Simulation summary

* Pb2FeNbO6 [P4/mmm, no. 123], +0.5% equibiaxial strain in (100): DFT (PBE) volume 13.1 Å³/atom
* ordered W0.5Mo0.5Se2 [P-6m2, no. 187], +2% (0001) biaxial strain, out-of-plane dimension fixed: rev-vdW-DF2 energy relative to the unstrained cell 10.55 meV/atom, mean in-plane stress, positive in tension 4.100 GPa
* BiS2 [P-3m1, no. 164]: r2SCAN+D3(BJ) density 6.408 g/cm³, mean distance to the nearest neighbour 2.775 Å, lattice constant a 4.004 Å, lattice constant c 5.098 Å, shortest distance from Bi to another atom 2.775 Å
* Tl2TeCl6 [Fm-3m, no. 225]: PBE0@PBE calculated smallest direct gap 4.003 eV
* Na2CO3 [C2/m], +2% biaxial strain in the (010) plane, other dimensions held: DFT (PBEsol) energy relative to the unstrained cell 2.260 meV/atom, mean in-plane stress, positive in tension 1.840 GPa
* KScZr2O6 [Amm2, no. 38]: r2SCAN meta-GGA density 4.263 g/cm³, mean distance to the nearest neighbour 2.095 Å, lattice constant a 8.225 Å, lattice constant b 5.716 Å, lattice constant c 6.007 Å, mean distance from the Sc site to its 5 nearest neighbours 2.168 Å
* Cs2Au2Br5I [Fmm2]: DFT (PBE) hole mass (harmonic mean over directions) 0.187 m_e
* HfTiSi4 [Amm2], -0.5% biaxial strain in the (010) plane: PET-OMAD-S (machine-learned potential) volume 14.8 Å³/atom